[ωB97M-V//ωB97X-D3(BJ)] the gas-phase dissociative ionization e⁻ + Si(nBu)F2 → Si(nBu)F⁺ + F + 2 e⁻ (remark: not checked against measurements): thermochemical threshold energy at 0 K = 13.09 eV
[B2GP-PLYP-D3(BJ)//ωB97X-D3(BJ)] electron-induced fragmentation of a free B(NH3) molecule into a singly charged boron cation, neutral NH3 and 2 outgoing electrons (remark: not checked against measurements; the neutral has a lower form): thermochemical threshold energy at 0 K = 8.98 eV
[B2GP-PLYP-D3(BJ)//ωB97X-D3(BJ)] gas-phase dissociative ionization e⁻ + AlMe(hfac) → Al(hfac) + CH3⁺ + 2 e⁻, hfac: hexafluoroacetylacetonato (remark: not checked against measurements): thermochemical threshold energy at 0 K = 12.73 eV
[CCSD(T)//ωB97X-D3(BJ)] dissociative ionization of gaseous MoBr2(CO) into MoBr(CO) + Br⁺ + 2 e⁻ by electron impact (remark: not checked against measurements): thermochemical threshold energy at 0 K = 14.60 eV
[B2GP-PLYP-D3(BJ)//ωB97X-D3(BJ)] gas-phase negative ion formation via e⁻ + FeBr(CO)3 → Fe(CO)3⁻ + Br (remark: not checked against measurements; a ground state's spin is unsure; spin-contaminated): thermochemical threshold energy at 0 K = 1.61 eV
[B2GP-PLYP-D3(BJ)//ωB97X-D3(BJ)] gas-phase dissociative ionization e⁻ + BMe2(OEt) → BMe(OEt)⁺ + CH3 + 2 e⁻ (remark: not checked against measurements): thermochemical threshold energy at 0 K = 9.76 eV
[ωB97M-V//ωB97X-D3(BJ)] the gas-phase dissociative ionization e⁻ + La(vinyl)Cl2 → LaCl2⁺ + C2H3 + 2 e⁻ (remark: not checked against measurements): thermochemical threshold energy at 0 K = 9.40 eV
[B2GP-PLYP-D3(BJ)//ωB97X-D3(BJ)] the gas-phase dissociative electron attachment e⁻ + RuBr(CO)2 → Ru(CO)2⁻ + Br (remark: not checked against measurements): thermochemical threshold energy at 0 K = 1.86 eV
[B2GP-PLYP-D3(BJ)//ωB97X-D3(BJ)] gas-phase ion-pair formation e⁻ + AsH(NHMe)2 → As(NHMe)2⁺ + H⁻ + e⁻ (remark: not checked against measurements): thermochemical threshold energy at 0 K = 8.15 eV
[B2GP-PLYP-D3(BJ)//ωB97X-D3(BJ)] gas-phase ion-pair formation e⁻ + n-C3F7OCF=CF2 → n-C3F7⁺ + CF2CFO⁻ + e⁻, parent molecule: perfluoro(propyl vinyl ether) (remark: not checked against measurements): thermochemical threshold energy at 0 K = 9.17 eV
[PBE0-D3(BJ)//ωB97X-D3(BJ)] gas-phase dissociative electron attachment e⁻ + BMe(OH2) → B(OH2)⁻ (as loosely held pieces) + CH3 (remark: not checked against measurements): thermochemical threshold energy at 0 K = -1.69 eV
[r²SCAN-D4//ωB97X-D3(BJ)] the gas-phase dissociative electron attachment e⁻ + MoCl4(NH2) → MoCl3(NH2)⁻ + Cl (remark: not checked against measurements): thermochemical threshold energy at 0 K = 0.56 eV